Simulation summary

Crystal; Space group; System; Method; Remark; Result
Mg₃Zn₅Pt₄O₁₆; P2, no. 3; -; HSE06; -; computed band gap 3.5 eV
SrGe; Pnma; -; r2SCAN; -; "shear modulus 33 GPa; Young's modulus 78 GPa"
CsScReIr₄Ge₂; P4/mmm, no. 123; -; r2SCAN; -; "largest atomic moment 0.82 μB; magnetisation 0.00 T; size of the spin polarisation at Fermi level 0.00 %; lead of parallel spins over the best other order -40.7 meV per magnetic atom"
ScTi₃Ni₃Pt₉; P4/mmm, no. 123; neutral vacant nickel site (Va(Ni)); r2SCAN; -; change of the net moment by a vacancy 0.00 μB
TiTa₂ZnC₂; P6₃/mmc, no. 194; -; r2SCAN; -; "shear modulus 125 GPa; Young's modulus 309 GPa"
Cs₉Ag₃As₂I₆; R3̄m, no. 166; -; r2SCAN+rVV10; -; formation energy -1.2 eV/atom
Ti2B; Fm-3m; (111) surface; r2SCAN; -; work function 2.7 eV
Ga₂Si₂O₇; C2/c, no. 15; -; r2SCAN; -; "hole self-trapping energy 0.97 eV; depth of the self-trapped hole's level 2.40 eV"
Sr3Be2ZnSi3; Cmcm; (101) surface; r2SCAN; -; work function 3.1 eV
Co₂TiGe; Fm3̄m, no. 225; (110) face; r2SCAN; on (110), next to Ti; "barrier to splitting adsorbed NH3 in r2SCAN 0.80 eV; transition-state energy for splitting NH3 in r2SCAN -0.4 eV"
CdZnSn₂N₄; Pc, no. 7; -; the study of doping limits (r2SCAN+rVV10, against HSE06's band edges); -; "p-type doping limit above the valence-band top 1.42 eV; n-type doping limit below the conduction-band bottom -1.59 eV"
Ta3Re2C; P4132; (210) surface; r2SCAN; -; surface energy 3.1 J/m2